DFT results

Task: estimate the GGA-PBEsol result for MgFe2Y3 [P4/mmm, No. 123].
Answer: lowest optical phonon at the zone centre (negative if imaginary) 63.46 cm⁻¹

Q: What does GGA-PBEsol give for AlB2N3 [I-4m2, No. 119] (at 12 GPa)?
A: The lowest optical phonon at the zone centre (negative if imaginary) is 329.5 cm⁻¹, the mean lattice thermal conductivity at 300 K is 243.5 W/(m K), the lattice thermal conductivity across the c axis at 300 K is 282.3 W/(m K) and the mean lattice thermal conductivity at 300 K with a single isotope of each element is 261.1 W/(m K).

Task: estimate the GGA-PBEsol result for Al3P2As [C222, No. 21] (at 3 GPa).
Answer: lowest optical phonon at the zone centre (negative if imaginary) 94.96 cm⁻¹, mean lattice thermal conductivity at 300 K 35.79 W/(m K) and mean lattice thermal conductivity at 300 K with a single isotope of each element 35.79 W/(m K)

Q: What does HSE give for Zn3Cd4S6Se [R3m, No. 160] (at 4 GPa)?
A: The lowest optical phonon at the zone centre (negative if imaginary) is 23.09 cm⁻¹.

Task: estimate the r²SCAN result for Ca4PCl5 [C2/m, No. 12] (+1% uniaxial strain along [100]).
Answer: lowest optical phonon at the zone centre (negative if imaginary) 59.42 cm⁻¹, mean electronic relative permittivity 3.297 and long-wavelength refractive index (mean over directions) 1.816

Task: estimate the r²SCAN result for Al2InLi3S6 [I-4, No. 82].
Answer: lowest optical phonon at the zone centre (negative if imaginary) 61.63 cm⁻¹, mean electronic relative permittivity 4.221, long-wavelength refractive index (mean over directions) 2.055 and birefringence (extraordinary less ordinary index) 0.046

Task: estimate the GGA-PBEsol result for Ga2InSb2As [Imm2, No. 44].
Answer: lowest optical phonon at the zone centre (negative if imaginary) 51.71 cm⁻¹, mean lattice thermal conductivity at 300 K 14.02 W/(m K) and mean lattice thermal conductivity at 300 K with a single isotope of each element 14.16 W/(m K)

Q: What does SevenNet-0 (machine-learned potential) give for ZnNa2GeS3Te [Cm, No. 8] (on the lattice of Ag2ZnGeS3Te)?
A: The lowest optical phonon at the zone centre (negative if imaginary) is 21.41 cm⁻¹.

Q: What does PET-MAD-S 1.6 (machine-learned potential) give for CdSrBaBr6 [Imm2, No. 44]?
A: The lowest optical phonon at the zone centre (negative if imaginary) is -58.71 cm⁻¹.

Task: estimate the r²SCAN result for MgZn3TeSe3 [Pm] (on the lattice of CdZn3TeSe3).
Answer: lowest optical phonon at the zone centre (negative if imaginary) 54.06 cm⁻¹

Task: estimate the GGA-PBEsol result for HfTiO4 [I41md] (+3.6% uniaxial strain along [001], other dimensions held).
Answer: lowest optical phonon at the zone centre (negative if imaginary) -130.8 cm⁻¹

Task: estimate the HSE result for CuLaS2 [P3m1, No. 156].
Answer: lowest optical phonon at the zone centre (negative if imaginary) 43.99 cm⁻¹